Calculated properties

A nanosheet of ordered SnS<sub>1.75</sub>Se<sub>0.25</sub> (space group No. 6) (1 ML) was studied in PBE+D3(BJ), where its cleavage energy equals 0.33 J/m².
Within PET-OMat-S (machine-learned potential), a neutral Ni vacancy in Ni<sub>2</sub>In<sub>3</sub> (space group No. 164) (Ni-rich limit, 30-atom supercell) is found to have an E<sub>f</sub> of 0.62 eV.
The (11-20) surface of H2Cd2O2BrCl (space group P3m1) (7.4 Å film) was studied in r²SCAN (remark: doubtful: it includes the strain energy of another functional's geometry), where its surface formation energy equals 0.40 J/m².
The (110) face of NaCl-type NaBr (film thickness 6.3 Å) was studied in HSE, where its ionisation energy equals 6.61 eV.
A sheet of Mg2Fe2Cl2I5Br was studied in GGA-PBEsol, where its max. atomic spin moment m<sub>s</sub> equals 3.391 Bohr magnetons and its E<sub>mix</sub> (reference: MgFeClBr<sub>3</sub> and MgFeClI<sub>3</sub> sheets of the same type) equals -3.538 meV/atom.
N incorporated on the B sublattice in AlB2-type YB<sub>2</sub> (doped at 1 in 16, biaxially strained by -1% in the (0001) plane) was studied in GGA-PBE, where its DOS near E<sub>F</sub> (about ±0.4 eV) equals 0.301 states/eV per atom.
The (110) surface of Cd2ZnTe3 (space group Cmc21) (8.8 Å film) was studied in HSE06@PBE, where its ionisation energy equals 5.84 eV.
Within PBEsol+SOC, RhPt (space group No. 166) is found to have a DOS near E<sub>F</sub> (about ±0.4 eV) of 1.486 states/eV per atom.
Bi incorporated on the Te sublattice (site 1 of 4) in WMo<sub>3</sub>Se<sub>4</sub>Te<sub>4</sub> (space group No. 156) (1 in every 12 substituted) was studied in optB88-vdW (remark: doubtful: it includes the strain energy of another functional's geometry), where its substitution energy equals 1.27 eV.
Within DFT-LDA, the (101) face of Y<sub>2</sub>BiO<sub>2</sub> (space group No. 139) (film thickness 7.4 Å) (remark: doubtful: it includes the strain energy of another functional's geometry) is found to have a surface formation energy of 1.16 J/m².
The (100) face of GeZrO<sub>4</sub> (space group No. 65) (film thickness 13.2 Å) was studied in HSE06@PBE, where its electron affinity equals 6.29 eV.
Within GGA-PBEsol, a neutral native Ge interstitial in ordered Sn<sub>0.0625</sub>Ge<sub>0.0625</sub>Si<sub>0.875</sub> (space group No. 111) (32-atom simulation cell, with respect to the elemental phases) is found to have an E<sub>f</sub> of 2.95 eV.
Hg4Zn2Se2STe3 (space group Pm) was studied in PET-OMAD-S (machine-learned potential), where its E<sub>f</sub> equals -0.26 eV atom⁻¹.
Zn<sub>4</sub>TeSe<sub>2</sub>S (space group No. 111) was studied in Stillinger-Weber (force field), where its transverse sound velocity v<sub>t</sub> of the polycrystalline aggregate equals 2.550 km s⁻¹ and its elastic Debye temperature θ<sub>D</sub> equals 296.1 K.
Mo substituting for Ta (site 1 of 2) in LuScTa2O8 (space group P2) (1 in 4) was studied in HSE, where its calculated largest eigenvalue gap in the neighborhood of the Fermi level equals 2.147 eV, its calculated energy of the lowest unoccupied state relative to the highest occupied state equals 2.102 eV, its net spin magnetisation per cell equals 1 Bohr magnetons and its max. atomic spin moment m<sub>s</sub> equals 0.836 Bohr magnetons.
The (11-20) surface of MgZrN2 (space group R-3m) (6.4 Å film) was studied in rVV10, where its calculated smallest direct gap equals 1.591 eV.
Experimentally, Al2O3 (phase not stated) has a mean surface energy of 0.905 J/m² (face). Within GGA-PBEsol, the (001) face of θ-Al<sub>2</sub>O<sub>3</sub> (space group No. 12) (film thickness 5.4 Å) (remark: doubtful: it includes the strain energy of another functional's geometry) is found to have a surface formation energy of 1.52 J/m².
Within PBE+D3(BJ), a nanosheet of InAlS<sub>3</sub> (space group No. 8) (1 ML) (remark: doubtful) is found to have an electron affinity of 5.13 eV.
PaN (space group No. 225) was studied in r²SCAN, where its DOS near E<sub>F</sub> (about ±0.4 eV) equals 0.645 states/eV per atom.
The (101) face of Ba<sub>3</sub>In<sub>2</sub>O<sub>6</sub> (space group No. 139) (film thickness 12.4 Å) was studied in GGA-PBEsol, where its mean nearest-neighbour distance equals 2.238 angstrom, its extent of the slab's atomic coordinates along the surface normal equals 11.72 angstrom and its shortest interatomic distance equals 2.032 angstrom.
Within PET-OMat-S (machine-learned potential), CsLi2AuS2 (space group C2/m) is found to have an elastic Debye temperature θ<sub>D</sub> of 129.4 K.
Within GGA-PBE, the (010) face of ordered Hf<sub>0.5</sub>Ti<sub>0.5</sub>S<sub>2</sub> (space group No. 7) (film thickness 12.4 Å) is found to have a surface formation energy of 0.74 J/m².
Within PET-OMat-S (machine-learned potential), Sn3Ge5Si4C4 (space group Cm) is found to have a maximum zone-centre vibrational frequency of the computational cell of 841.5 1/cm and a ΔH<sub>mix</sub> relative to Ge<sub>2</sub>SiC (Pmn21) and Sn<sub>2</sub>SiC (Pmn21) of -12.18 meV/atom.
Within GGA-PBEsol, the (11-20) surface of CdZn3O4 (space group P3m1) (8.2 Å film) is found to have a surface formation energy of 0.86 J/m².